Ca₂CrNbO₆ (P2₁/c, #14) by r2SCAN+U → formation energy from the elements -3.13 eV atom⁻¹